Calculated properties

PBEsol predicts that hexagonal yttrium oxide [No. 164] has a shear modulus (Hill average) of 51.28 GPa, a Young's modulus (Hill average) of 138.2 GPa, an elastic constant C11 of 258.9 GPa, an elastic constant C12 of 149.4 GPa and an elastic constant C13 of 101.3 GPa. As measured, Y2O3 (cubic, Ia-3) has a shear modulus of 66.3 GPa and a Young's modulus of 173 GPa.

PET-MAD-S 1.6+D3(BJ) (machine-learned potential) gives InGa7Te3Se5 [P3m1] a shear modulus (Hill average) of 17.95 GPa, a Young's modulus (Hill average) of 44.71 GPa, an elastic constant C11 of 82.87 GPa, an elastic constant C12 of 21.75 GPa, an elastic constant C13 of 9.81 GPa and an elastic constant C33 of 37.94 GPa.

r2SCAN predicts that Pb3SSeTe [P3m1] has a shear modulus (Hill average) of 28.42 GPa, a Young's modulus (Hill average) of 71.58 GPa, an elastic constant C11 of 85.90 GPa, an elastic constant C12 of 26.60 GPa and an elastic constant C13 of 37.52 GPa.

PET-OMAD-S (machine-learned potential) gives ZrNbSi2 [No. 26] a shear modulus (Hill average) of 96.87 GPa and a Young's modulus (Hill average) of 240.4 GPa.